Q: What does HISS give for trigonal Sr$_3$SSe$_2$ (No. 164)?
A: The elastic stiffness c13 is 31.40 GPa, the elastic stiffness c33 is 81.73 GPa, the elastic stiffness c44 is 38.93 GPa, the ν$_H$ is 0.228, the speed of sound (longitudinal, polycrystalline) is 4.624 km/s and the polycrystalline shear wave velocity is 2.744 km/s.

Q: What does PBEsol give for MgAg2TiS4 (I-42m)?
A: The elastic stiffness c13 is 58.93 GPa, the elastic stiffness c33 is 73.10 GPa, the elastic stiffness c44 is 13.74 GPa, the ν$_H$ is 0.414, the speed of sound (longitudinal, polycrystalline) is 4.561 km/s and the polycrystalline shear wave velocity is 1.748 km/s.

Q: What does PBEsol give for rhombohedral La$_2$AsSe (No. 166)?
A: The elastic stiffness c13 is 57.38 GPa, the elastic stiffness c33 is 104.0 GPa, the elastic stiffness c44 is 61.55 GPa, the ħω_p (directional average) is 4.266 eV, the Drude plasma frequency for light polarized in the basal plane is 4.240 eV and the Drude plasma energy ħω_p along the c axis is 4.317 eV.

Task: estimate the PBEsol result for tetragonal K$_2$RbTeF (No. 123).
Answer: elastic stiffness c13 9.00 GPa, elastic stiffness c33 48.07 GPa, elastic stiffness c44 10.90 GPa, ν$_H$ 0.235, speed of sound (longitudinal, polycrystalline) 3.434 km/s and polycrystalline shear wave velocity 2.021 km/s

Task: estimate the PBEsol result for TaRuCu (I4mm).
Answer: elastic stiffness c13 167.4 GPa, elastic stiffness c33 381.5 GPa, elastic stiffness c44 92.96 GPa, ħω_p (directional average) 2.574 eV, Drude plasma frequency for light polarized in the basal plane 2.541 eV and Drude plasma energy ħω_p along the c axis 2.639 eV

Task: estimate the PBEsol result for CaGaAsO (P63mc).
Answer: elastic stiffness c13 35.09 GPa, elastic stiffness c33 95.52 GPa, elastic stiffness c44 30.73 GPa, ν$_H$ 0.264, speed of sound (longitudinal, polycrystalline) 5.128 km/s and polycrystalline shear wave velocity 2.904 km/s

Task: estimate the r2SCAN result for tetragonal Ru$_2$MoSi (No. 123).
Answer: elastic stiffness c13 223.8 GPa, elastic stiffness c33 429.6 GPa, elastic stiffness c44 163.5 GPa, ν$_H$ 0.283, speed of sound (longitudinal, polycrystalline) 7.015 km/s and polycrystalline shear wave velocity 3.858 km/s

Task: estimate the PBEsol result for LiAgGa2S4 (I-4).
Answer: elastic stiffness c13 49.41 GPa, elastic stiffness c33 73.25 GPa, elastic stiffness c44 31.23 GPa, ν$_H$ 0.328, speed of sound (longitudinal, polycrystalline) 4.730 km/s and polycrystalline shear wave velocity 2.392 km/s

Task: estimate the PBEsol result for tetragonal Au$_2$RhSc (No. 139).
Answer: elastic stiffness c13 133.0 GPa, elastic stiffness c33 234.3 GPa, elastic stiffness c44 88.33 GPa, ħω_p (directional average) 3.367 eV, Drude plasma frequency for light polarized in the basal plane 2.719 eV and Drude plasma energy ħω_p along the c axis 4.386 eV

Task: estimate the PBEsol result for rhombohedral TiIn$_2$MgO$_6$ (No. 146).
Answer: elastic stiffness c13 92.59 GPa, elastic stiffness c33 215.7 GPa, elastic stiffness c44 64.96 GPa, ν$_H$ 0.303, speed of sound (longitudinal, polycrystalline) 6.566 km/s and polycrystalline shear wave velocity 3.488 km/s

Q: What does PBEsol give for tetragonal Li$_2$NaCsSe$_2$ (No. 99)?
A: The elastic stiffness c13 is 13.64 GPa, the elastic stiffness c33 is 30.16 GPa, the elastic stiffness c44 is 4.14 GPa, the ν$_H$ is 0.306, the speed of sound (longitudinal, polycrystalline) is 3.073 km/s and the polycrystalline shear wave velocity is 1.626 km/s.

Q: What does PBEsol give for hexagonal LaRbO$_2$ (No. 194)?
A: The elastic stiffness c13 is 30.78 GPa, the elastic stiffness c33 is 103.5 GPa, the elastic stiffness c44 is 18.67 GPa, the ν$_H$ is 0.297, the speed of sound (longitudinal, polycrystalline) is 4.556 km/s and the polycrystalline shear wave velocity is 2.449 km/s.

Task: estimate the optB88-vdW result for rhombohedral LiK$_2$Sb (No. 160).
Answer: elastic stiffness c13 6.20 GPa, elastic stiffness c33 15.53 GPa, elastic stiffness c44 9.07 GPa, ν$_H$ 0.236, speed of sound (longitudinal, polycrystalline) 3.105 km/s and polycrystalline shear wave velocity 1.825 km/s

Q: What does PBEsol give for MgPdGa (I4mm)?
A: The elastic stiffness c13 is 68.79 GPa, the elastic stiffness c33 is 107.4 GPa, the elastic stiffness c44 is 71.35 GPa, the ħω_p (directional average) is 6.135 eV, the Drude plasma frequency for light polarized in the basal plane is 6.529 eV and the Drude plasma energy ħω_p along the c axis is 5.257 eV.

Task: estimate the PBEsol result for tetragonal Co$_2$RhTi$_3$ (No. 123).
Answer: elastic stiffness c13 162.8 GPa, elastic stiffness c33 198.5 GPa, elastic stiffness c44 63.08 GPa, maximum atom-resolved spin moment 0.638 μB, ν$_H$ 0.375 and speed of sound (longitudinal, polycrystalline) 5.697 km/s

Q: What does rVV10 give for trigonal Hf$_2$ZrSSe$_5$ (No. 156)?
A: The elastic stiffness c13 is 11.43 GPa, the elastic stiffness c33 is 43.37 GPa, the elastic stiffness c44 is 10.90 GPa and the ν$_H$ is 0.237.